{"formula": "tungsten silicide", "sg": "I4/mmm, #139", "case": "tungsten-on-silicon antisite defect", "xc": "r2SCAN + dilute-defect thermodynamics", "remark": "not checked against measurements; may not be converged with the cell's size", "apparent activation energy of defect formation at 300 °C in the perfectly stoichiometric compound [eV]": 5.23, "effective formation energy at 300 °C with 0.2 at.% excess Si [eV]": 8.25, "effective formation energy at 300 °C with 0.2 at.% excess W [eV]": 0.00}
{"formula": "hydroxylated rutile SnO2(110) with 4.7 terminal and 4.7 bridging OH groups per nm²", "case": "reaction O-In(acac)2* + H2O → O-In(OH)(acac)* + Hacac (co-reactant's ligand exchange; following O-H* + In(acac)3 → O-In(acac)2* + Hacac; the grafted In is bonded to one O and one OH of the surface), 1.29 nm² cell", "xc": "r2SCAN+rVV10", "remark": "not checked against measurements; sensitive to the slab's thickness", "energy of adsorption before reaction, with negative values for bound states [eV]": -0.79, "reaction energy at the most stable site found, from separated reactants to separated products [eV]": 0.57}
{"formula": "the reaction SiHCl3* → SiHCl2* + Cl* on Ru/Si-terminated CsCl-type RuSi(110) precovered with 7.2 Cl per nm²", "case": "0.97 nm² cell", "xc": "RPBE//rev-vdW-DF2", "remark": "the layer rearranges into a higher form than its reference, and a lower one may exist; an adsorbed state may be short-lived; the surface itself rearranges; DFT didn't follow the whole path", "reverse activation barrier from the separately adsorbed products [eV]": 1.10}
{"formula": "Cl_O defect in a-In-Ga-Zn-O with a cation ratio of In:Ga:Zn = 1:1:2", "case": "at an O site originally bonded to Ga at 1.88 Å, Zn at 2.02 Å, Zn at 2.07 Å, Zn at 2.08 Å, Fermi level at the conduction band minimum, against ½Cl2 and ½O2", "xc": "DD-PBE0", "remark": "a learned potential made the glass; not checked against measurements; one site in one model; may include the glass's own relaxation", "charged-state formation energy (q = +1) [eV]": 1.93}
{"formula": "proton-transfer transition state of the gas-phase ligand exchange RhF6 + CH3C(O)OH → Rh(CH3C(O)O)F5 + HF", "case": "quartet path", "xc": "ωB97X-D3(BJ)", "r_Rh–F (breaking bond) [Å]": 2.74, "Mayer bond order (MBO) of the Rh–F bond being broken": 0.15, "r_H–O (breaking bond) [Å]": 1.70, "Mayer bond order (MBO) of the H–O bond being broken": 0.06, "incipient Rh–O bond distance [Å]": 2.75, "MBO of the forming Rh–O bond": 0.11}
{"formula": "tin-doped GeO2 in the rutile (P42/mnm) structure (Sn on 6.25% of Ge sites, 2.2×10²¹ Sn atoms per cm³)", "case": "periodic array of neutral dopants, at the undoped r2SCAN lattice, no spin-orbit coupling", "xc": "r2SCAN meta-GGA", "remark": "not checked against measurements", "Ω_cell × rms electron–dopant matrix element Mkk′ for k and k′ 0.90 Å⁻¹ apart at 1.89 eV from the band edge [eV Å³]": 2}
{"formula": "nickel monoaluminide", "sg": "Pm-3m, #221", "case": "I_i diffusion, at rest I takes a site of Al and pushes that atom out, under 1 bar of I2, as if the solution stayed dilute and no compound formed", "xc": "PBEsol + harmonic transition-state theory on rescaled r2SCAN geometries and vibrations", "remark": "not checked against measurements; the lowest interstitial has a host atom off its site, which may take a high barrier to reach; the small cell strains the interstitial, raising its energy; the small cell strains the saddle, raising its energy; one saddle of the network is mostly a move of host atoms, with an assumed prefactor; reaching this path from the most stable site may cost more", "common logarithm of the permeability coefficient in atoms per metre per second at 100 °C": -110.4, "common logarithm of the permeability coefficient in atoms per metre per second at 400 °C": -53.3, "common logarithm of the permeability coefficient in atoms per metre per second at 800 °C": -26.9}
{"formula": "clean monoclinic HfO2(-111) surface", "case": "band of the rock of CH3 bonded to N (the 2nd highest in wavenumber of 3 such; one mode per cell) at the reacting site after the step SiMe2(NMe2)2 → SiMe2(NMe2)* + NMe2*, 1.3 nm² cell", "xc": "DFT (PBEsol)", "remark": "not checked against measurements; the product may have lower forms", "IR intensity per cell from the dynamic dipole normal to the surface [km/mol]": 0.2}
{"formula": "clean Cu(110) single-crystal surface", "case": "ordered monolayer of the phosphonic acid C18H39O3P (R-PO(OH)2 → RPO3H* + ½ H2, R = octadecyl), 3.72 molecules per nm², 1 per cell", "xc": "rev-vdW-DF2", "remark": "this kind of calculation missed its lab check; such tilts were far too large", "chain tilt angle from the surface normal [°]": 49}
{"formula": "clean Au(111) single-crystal surface", "case": "ordered monolayer of the phosphonic acid C12H24F3O3P (R-PO(OH)2 → RPO3H* + ½ H2, R = 12,12,12-trifluorododecyl), 4.58 molecules per nm², 1 per cell", "xc": "rev-vdW-DF2", "remark": "not checked against measurements; without the herringbone reconstruction", "per-molecule reaction energy ΔEr (from the uncoated surface and gaseous reactant, ΔEr < 0 favorable) [eV]": -1.42, "monolayer formation energy per unit area from the uncoated surface and the gas (negative if favourable) [eV/nm²]": -6.5, "work function of the surface without the monolayer [eV]": 5.44}
{"formula": "interstitial-type O defect near the boundary of non-crystalline HfO2 on non-crystalline SiO2", "case": "2.1 Å into the amorphous HfO2 from interface 2, bonded to 1 Hf + 1 Si at charge 0, bonded to 2 Hf + 1 Si at charge -2", "xc": "r2SCAN meta-GGA", "remark": "one site in one model; the defect moves or rebonds away from this site; its depth differs with its charge; the same calculation in HSE06 missed its lab check", "defect level (0/-2) above EV of a-HfO2 [eV]": 1.05}
{"formula": "gaseous Pt(CO)3(PMe3)", "case": "name: tricarbonyl(trimethylphosphine)platinum", "xc": "binary-encounter-Bethe (BEB) theory on G0W0 levels//ωB97X-D3(BJ)", "remark": "not checked against measurements", "total electron-impact ionization cross section Q_ion(8 eV) [Å²]": 0.0811, "total electron-impact ionization cross section Q_ion(10 eV) [Å²]": 0.990, "total electron-impact ionization cross section Q_ion(12 eV) [Å²]": 2.22, "total electron-impact ionization cross section Q_ion(15 eV) [Å²]": 4.62, "total electron-impact ionization cross section Q_ion(20 eV) [Å²]": 10.7, "total electron-impact ionization cross section Q_ion(30 eV) [Å²]": 19.9}